Calculated properties

Crystal & Space group & Functional & Remark & Formation enthalpy [eV atom⁻¹] \\
\hline
CaZr$_2$Pt$_2$ intermetallic & I4/mmm, #139 & PET-OMat-S (machine-learned potential) & - & -0.84 \\
PtAu$_3$ intermetallic & P4/mmm, #123 & SCAN+rVV10 & - & 0.04 \\
barium strontium calcium sulfide (BaSr$_2$CaS$_4$) & Cmmm, #65 & SevenNet-l3i5 (machine-learned potential) & - & -2.12 \\
Zr$_6$Cr$_3$Ir$_2$Pt intermetallic & Cmmm, #65 & TM & doubtful: it includes the strain energy of another functional's geometry & -0.37 \\